Computed values

1. In2NAs (#160): LDA density of states N(E) averaged over approximately EF ± 0.2 eV 0.147 states/eV per atom
2. ordered Sc0.6Al0.4N (#166), sheared by +4.5% between the [1-100] and [0001] axes: PBEsol elastic strain energy 9.306 meV per atom, σ_shear 6.636 GPa
3. NiMo (#221), using the NiFe cell parameters: PBE (remark: without LO-TO splitting) highest-frequency Γ mode without LO–TO splitting 169 1/cm
4. Rb2WCl6 (#225), using the Rb2WBr6 cell parameters: PET-OMat-S (machine-learned potential) longitudinal acoustic velocity (polycrystalline average) 1.497 km s⁻¹, isotropic aggregate VS 0.788 km s⁻¹, elastic-constant Debye temperature TD 80.10 K
5. Sn3Si5 (Cmm2), -2% uniaxial strain along [100]: PBEsol elastic strain energy 3.089 meV per atom, stress along the uniaxial loading direction (positive for tension) -1.888 GPa
6. zincblende CdS (#216), under uniaxial strain of +0.75% in the [111] direction: revPBE+D3 lowest optical phonon frequency at Γ (imaginary shown as negative) 246.6 1/cm
7. Ti4ZnPbC2 (#187): vdW-DF2 density of states N(E) averaged over approximately EF ± 0.2 eV 0.571 states/eV per atom
8. Si-XII: r2SCAN lowest optical phonon frequency at Γ (imaginary shown as negative) 152.2 1/cm
9. NbTiMoN3 (#38): LDA density of states N(E) averaged over approximately EF ± 0.2 eV 0.132 states/eV per atom
10. CrNiBr6, two-dimensional crystal: HSE06 net spin moment 0.25 μB/atom
11. TaCr2 (P63/mmc), at 15 GPa: PBEsol lattice parameter a 4.755 Å, c 7.832 Å, density ρ 12.34 g/cm³, mean nearest-neighbour distance 2.492 Å, shortest center-to-vertex distance in the Cr coordination polyhedron 2.331 Å, maximum first-shell Cr–neighbour separation r_max 2.424 Å [observed: TaCr2 (C14, P63/mmc) at ambient pressure: density 11.2 g/cm³; TaCr2 (C14, P63/mmc) at ambient pressure: a = 4.93, c = 8.07 Å]
12. ordered In0.5GaAl0.5O3 (#146): SevenNet-0 (machine-learned potential) K0 185 GPa
13. Ba2TiSnO6 (Fm-3m), at 8 GPa: PBE (remark: without LO-TO splitting) highest-frequency Γ mode without LO–TO splitting 773 1/cm
14. Sb2S3 (#12): PBE+D3(BJ) directionally averaged hole effective mass (harmonic mean) 0.470 m_0
15. ordered Sn0.5Si0.125Ge0.375 (#156), +1.5% biaxial strain parallel to (0001): PET-MAD-S 1.6 (machine-learned potential) elastic strain energy 4.154 meV per atom, average in-plane normal stress (+ tensile, − compressive) 1.531 GPa
16. Sc2InN3 (#164), under 4.5 GPa pressure: MS2 average electron effective mass 0.52 m_0
17. Ni3Sn4 (#12), ε_biax = +1.6% in the (010) plane, all other strains zero: AM05 density of states N(E) averaged over approximately EF ± 0.2 eV 0.416 states/eV per atom
18. AsSbSeTe2, two-dimensional crystal: PBE calculated Eg 0.64 eV
19. In4NPAs2 (#160): PET-MAD-S 1.6 (machine-learned potential) lowest optical phonon frequency at Γ (imaginary shown as negative) 35.91 1/cm
20. KYSn2O6 (#123): HSE06@PBE calculated minimum direct energy gap 3.511 eV
21. Ir2PtCuAl8 (#21): WC density of states N(E) averaged over approximately EF ± 0.4 eV 0.425 states/eV per atom
22. ZrPtGe (#216): PBEsol calculated Eg 1.24 eV
23. GeSiC2 (P-6m2), -0.5% uniaxial strain along [0001]: PBEsol+D3(BJ)-ATM directionally averaged hole effective mass (harmonic mean) 0.494 m_0
24. SnMoSe4 (#10): rev-vdW-DF2 density of states N(E) averaged over approximately EF ± 0.2 eV 0.572 states/eV per atom